cubic Cd6HfO8 (space group Fm-3m)
functional: r²SCAN
hole mass (harmonic mean over directions): 0.863 m_e
highest zone-centre vibration of the computed cell: 599.3 cm⁻¹

tetragonal PbGaAlSe4 (space group P4/nbm)
functional: optB88-vdW
energy of formation: -0.7 eV per atom

K2SrTa2O7 (space group I4/mmm), at 3 GPa
functional: r²SCAN
change in volume: -2.574 %

rocksalt TiC (space group Fm-3m), +1.5% [001] uniaxial strain
functional: r2SCAN+rVV10
resistivity times mean free path, ρλ (along c): 23.13 10⁻¹⁶ Ω m²
energy relative to the unstrained cell: 3.232 meV/atom
uniaxial stress, positive in tension: 6.781 GPa

monoclinic CaHfF6 (space group C2/m)
functional: HSE
computed band gap: 9.5 eV

monoclinic ScBrI2 (space group C2/m)
functional: r2SCAN+D3(BJ)+SOC
energy of formation: -1.8 eV per atom

Sc2Nb2SnGe (space group Imma)
functional: GGA-PBEsol
energy of formation: -0.6 eV per atom

rhombohedral MgCd2WO6 (space group R3), +1.5% shear deformation between [0001] and [11-20]
functional: evGW0@r2SCAN
computed band gap: 4.1 eV

orthorhombic BaCa5HfO8 (space group Immm)
functional: DFT-LDA
energy of mixing from Ba6HfO8 and Ca6HfO8 in the Fm-3m structure: 64.11 meV/atom

tetragonal BaCa2MgO (space group P4/mmm)
functional: WC
volume: 27 Å³ per atom

tetragonal CsCo2P2 (space group I4/mmm), -1.6% [001] uniaxial strain
functional: PET-OMat-S (machine-learned potential)
remark: without LO-TO splitting
top optical phonon: 375 cm⁻¹

tetragonal LaTiPt2Zn (space group I-4m2), under biaxial strain of +2.25% in the (100) plane, other dimensions fixed
functional: r²SCAN
mean distance to the nearest neighbour: 2.745 Å
shortest distance from La to its first shell of neighbours: 3.232 Å
longest distance from La to its first shell of neighbours: 3.244 Å